DFT results

PtSb$_2$S$_4$ (space group P4/ncc); r2SCAN+rVV10; total magnetic moment per atom 0.00 μB per atom
Ni$_3$NbSe$_5$ (space group P2$_1$/m); r2SCAN+rVV10; total magnetic moment per atom 0.05 μB per atom
Mo$_3$Ni$_2$Cl$_{14}$ (space group P1); r2SCAN+U+rVV10; compression modulus 21 GPa
AuRuTa$_2$ (space group P4/nmm); PET-MAD, harmonic, on a structure that the potential relaxed and DFT didn't; wavenumber of the lowest-lying q = 0 optical phonon computed with an ML potential (negative for an unstable mode) 42 cm⁻¹; highest zone-centre mode wavenumber from an ML force field neglecting LO/TO splitting 200 cm⁻¹; lowest vibrational wavenumber among modes that double the unit cell (machine-learned force field, negative when imaginary) 22 cm⁻¹; MLIP minimum phonon frequency ω$_{min}$ (negative if imaginary, otherwise 0) 0 cm⁻¹; upper limit of the phonon spectrum predicted by an ML potential 228 cm⁻¹; mean phonon frequency ⟨ω⟩ (MLIP) 123 cm⁻¹
Sn$_2$MgP$_2$ (space group R$\bar{3}$m); r2SCAN+rVV10; volume per atom 22.0 Å^3/atom
Mn$_3$CrMoSc (space group P6$_3$mc), spin-paired calculation; r2SCAN meta-GGA; density 7.61 g/cc; cohesive energy E$_c$ 3.54 eV atom⁻¹; DOS at the Fermi level 1.226 per eV per atom
MgZn2BeTe4 (space group I-4), (103) surface; r2SCAN meta-GGA; surface energy 0.44 J/m2
K$_2$CuFe$_2$S$_4$H (space group Aem2); a test of r2SCAN's magnetic order (no splitting calculated); average altermagnetic splitting ⟨ΔE⟩ from HSE06 0.000 eV